Calculations on an O atom (bonded to 3 Ga; 2.84 Å from the defect) at interstitial H (charge -1; as H on metal; nearest metals In at 1.9 Å, In at 1.9 Å, Ga at 2.8 Å, Ga at 2.8 Å and Zn at 3.2 Å) in amorphous InGaZnO4 with r²SCAN (remark: not checked against measurements; a learned potential made the glass; usually not the lowest form at this charge; includes a lasting rearrangement of the glass; without the cell's charged background, about 0.2 eV higher per unit of positive charge; with the core hole its sign may differ) yield an initial-state O 1s binding-energy shift (relative to its element's mean in the defect-free film) of 0.63 eV and an initial-state O 1s binding-energy shift (relative to the same atom without the defect) of -0.11 eV. With r²SCAN, we obtain for an O atom (bonded to 3 Ga; 2.70 Å from the defect) at an O vacancy holding one H (charge +1; as H on metal; the missing O was bonded to 3 Ga; nearest metals Ga at 1.7 Å, Ga at 2.0 Å, Ga at 2.2 Å, Ga at 3.5 Å and Ga at 3.5 Å) in amorphous In-Ga-Zn-O (In:Ga:Zn = 1:3:2) (remark: not checked against measurements; a learned potential made the glass; without the cell's charged background, about 0.2 eV higher per unit of positive charge; with the core hole its sign may differ) an initial-state O 1s binding-energy shift (relative to its element's mean in the defect-free film) of -0.18 eV and an initial-state O 1s binding-energy shift (relative to the same atom without the defect) of 0.07 eV. Calculations on an O atom (bonded to 3 In and 1 Ga; 3.81 Å from the defect) at interstitial H (charge +1; as a hydroxyl; nearest metals In at 2.6 Å, In at 2.6 Å, In at 2.7 Å, Ga at 2.8 Å and Ga at 2.9 Å) in amorphous In-Ga-Zn-O (In:Ga:Zn = 3:1:2) with r²SCAN (remark: not checked against measurements; a learned potential made the glass; without the cell's charged background, about 0.2 eV higher per unit of positive charge; with the core hole its sign may differ) yield an initial-state O 1s binding-energy shift (relative to its element's mean in the defect-free film) of 0.48 eV and an initial-state O 1s binding-energy shift (relative to the same atom without the defect) of 0.11 eV. With r²SCAN, we obtain for an O atom (bonded to 3 Ga; 2.83 Å from the defect) at an O vacancy holding one H (charge -1; as H on metal; the missing O was bonded to 3 Ga; nearest metals Ga at 1.6 Å, Ga at 1.8 Å, Ga at 2.1 Å, Ga at 3.4 Å and Ga at 3.4 Å) in non-crystalline Ga-Zn oxide of metal composition Ga:Zn = 5:1 (remark: not checked against measurements; a learned potential made the glass; metals trap two of the electrons, and in HSE06 such forms are almost never as stable as charge +1; without the cell's charged background, about 0.2 eV higher per unit of positive charge; with the core hole its sign may differ) an initial-state O 1s binding-energy shift (relative to its element's mean in the defect-free film) of -0.46 eV and an initial-state O 1s binding-energy shift (relative to the same atom without the defect) of -0.02 eV. With r²SCAN, we obtain for an O atom (bonded to 3 Ga; 2.94 Å from the defect) at an O vacancy holding one H (charge -1; as H on metal; the missing O was bonded to 3 Ga; nearest metals Ga at 1.5 Å, Ga at 1.7 Å, Ga at 2.2 Å, Ga at 2.9 Å and Ga at 3.4 Å) in amorphous Ga2O3 (remark: not checked against measurements; a learned potential made the glass; metals trap two of the electrons, and in HSE06 such forms are almost never as stable as charge +1; includes a lasting rearrangement of the glass; without the cell's charged background, about 0.2 eV higher per unit of positive charge; with the core hole its sign may differ) an initial-state O 1s binding-energy shift (relative to its element's mean in the defect-free film) of -0.37 eV and an initial-state O 1s binding-energy shift (relative to the same atom without the defect) of -0.27 eV. With r²SCAN, we obtain for an O atom (bonded to 2 In and 2 Zn; 3.44 Å from the defect) at interstitial H (charge +1; as a hydroxyl; nearest metals In at 2.5 Å, In at 2.7 Å, In at 2.7 Å, In at 2.7 Å and Zn at 2.7 Å) in amorphous In-Ga-Zn-O (In:Ga:Zn = 2:2:1) (remark: not checked against measurements; a learned potential made the glass; includes a lasting rearrangement of the glass; without the cell's charged background, about 0.2 eV higher per unit of positive charge; with the core hole its sign may differ) an initial-state O 1s binding-energy shift (relative to its element's mean in the defect-free film) of -0.35 eV and an initial-state O 1s binding-energy shift (relative to the same atom without the defect) of 0.46 eV. Calculations on an O atom (bonded to 1 Ga and 2 Zn; 3.72 Å from the defect) at interstitial H (charge +1; as a hydroxyl; nearest metals Zn at 2.3 Å, Zn at 2.4 Å, Ga at 2.5 Å, Zn at 2.5 Å and Zn at 2.6 Å) in amorphous Ga-Zn oxide (Ga:Zn = 1:2) with r²SCAN (remark: not checked against measurements; a learned potential made the glass; without the cell's charged background, about 0.2 eV higher per unit of positive charge; with the core hole its sign may differ) yield an initial-state O 1s binding-energy shift (relative to its element's mean in the defect-free film) of -0.17 eV and an initial-state O 1s binding-energy shift (relative to the same atom without the defect) of 0.00 eV. Calculations on an O atom (bonded to 2 Ga and 1 Zn; to 2 Ga and 2 Zn without the defect; 2.53 Å from the defect) at an O vacancy holding two H (charge 0; as two H on metals; the missing O was bonded to 1 In, 1 Ga and 2 Zn; nearest metals Ga at 1.8 Å, Zn at 1.8 Å, Zn at 2.5 Å, In at 2.9 Å and Zn at 3.5 Å) in amorphous In-Ga-Zn oxide (In:Ga:Zn = 1:3:6) with r²SCAN (remark: not checked against measurements; a learned potential made the glass; includes a lasting rearrangement of the glass; with the core hole its sign may differ) yield an initial-state O 1s binding-energy shift (relative to its element's mean in the defect-free film) of 0.03 eV and an initial-state O 1s binding-energy shift (relative to the same atom without the defect) of -0.50 eV. Calculations on an O atom (bonded to 1 In and 3 Zn; 2.46 Å from the defect) at an O vacancy holding two H (charge +2; as one H on metal and a hydroxyl; the missing O was bonded to 1 In, 2 Ga and 1 Zn; nearest metals Ga at 1.7 Å, Ga at 2.2 Å, In at 2.4 Å, Zn at 2.5 Å and Zn at 3.6 Å) in amorphous In-Ga-Zn-O (In:Ga:Zn = 1:2:1) with r²SCAN (remark: not checked against measurements; a learned potential made the glass; without the cell's charged background, about 0.2 eV higher per unit of positive charge; with the core hole its sign may differ) yield an initial-state O 1s binding-energy shift (relative to its element's mean in the defect-free film) of 0.13 eV and an initial-state O 1s binding-energy shift (relative to the same atom without the defect) of 0.24 eV. With r²SCAN, we obtain for an O atom (bonded to 2 In and 2 Ga; 3.90 Å from the defect) at an O vacancy holding one H (charge +1; as H on metal; the missing O was bonded to 3 In; nearest metals In at 2.0 Å, In at 2.2 Å, In at 2.5 Å, Ga at 3.4 Å and In at 3.4 Å) in non-crystalline In-Ga oxide of metal composition In:Ga = 1:1 (remark: not checked against measurements; a learned potential made the glass; without the cell's charged background, about 0.2 eV higher per unit of positive charge; with the core hole its sign may differ) an initial-state O 1s binding-energy shift (relative to its element's mean in the defect-free film) of 0.12 eV and an initial-state O 1s binding-energy shift (relative to the same atom without the defect) of 0.07 eV.